Simulation summary

gas-phase dissociative electron attachment e⁻ + AlCpH2 → AlCpH⁻ (rearranged) + H
functional: CCSD(T)//ωB97X-D3(BJ)
remark: not checked against measurements
thermochemical threshold energy at 0 K: 2.16 eV

dissociative attachment process e + SnOCl → O⁻ + SnCl in the gas phase
functional: PBE0-D3(BJ)//ωB97X-D3(BJ)
remark: not checked against measurements
thermochemical threshold energy at 0 K: 1.98 eV

dissociative electron attachment to gas-phase RuO2H2 yielding Ru(O)H2⁻ + O
functional: B2GP-PLYP-D3(BJ)//ωB97X-D3(BJ)
remark: not checked against measurements
thermochemical threshold energy at 0 K: 4.25 eV

gas-phase dissociative ionization e⁻ + InMe(NMe2) → In(NMe2)⁺ + CH3 + 2 e⁻
functional: r2SCAN-D4//ωB97X-D3(BJ)
remark: not checked against measurements
thermochemical threshold energy at 0 K: 7.52 eV

gas-phase electron-impact dissociative ionization SnF4(PH3) + e⁻ → PH3⁺ + SnF4 + 2e⁻
functional: PBE0-D3(BJ)//ωB97X-D3(BJ)
remark: not checked against measurements
thermochemical threshold energy at 0 K: 10.33 eV

gas-phase ion-pair formation e⁻ + AlCl2(NMe2) → AlCl2⁻ + NMe2⁺ + e⁻
functional: r2SCAN-D4//ωB97X-D3(BJ)
remark: not checked against measurements; a ground state's spin is unsure; the ion is taken intact, though it has a lower isomer
thermochemical threshold energy at 0 K: 10.21 eV

gas-phase dissociative electron attachment e⁻ + SnHEt2 → SnHEt⁻ + C2H5
functional: r2SCAN-D4//ωB97X-D3(BJ)
remark: not checked against measurements
thermochemical threshold energy at 0 K: 0.33 eV

gas-phase ion-pair formation e⁻ + Ta(tBu)F4 → Ta(tBu)F3⁺ (rearranged) + F⁻ + e⁻
functional: B2GP-PLYP-D3(BJ)//ωB97X-D3(BJ)
remark: not checked against measurements
thermochemical threshold energy at 0 K: 9.21 eV

the gas-phase dissociative ionization e⁻ + SiMe2(NMe2) → SiMe(NMe2) + CH3⁺ + 2 e⁻
functional: CCSD(T)//ωB97X-D3(BJ)
remark: not checked against measurements
thermochemical threshold energy at 0 K: 11.79 eV

gas-phase dissociative ionization e⁻ + BMe(NH2)2 → BMe(NH2) + NH2⁺ + 2 e⁻
functional: ωB97M-V//ωB97X-D3(BJ)
remark: not checked against measurements
thermochemical threshold energy at 0 K: 16.63 eV

gas-phase dissociative ionization e⁻ + BMeCl2 → BMeCl + Cl⁺ + 2 e⁻
functional: CCSD(T)//ωB97X-D3(BJ)
remark: not checked against measurements
thermochemical threshold energy at 0 K: 18.08 eV

the gas-phase dissociative electron attachment e⁻ + SnOI2 → SnOI + I⁻
functional: B2GP-PLYP-D3(BJ)//ωB97X-D3(BJ)
remark: not checked against measurements
thermochemical threshold energy at 0 K: -0.90 eV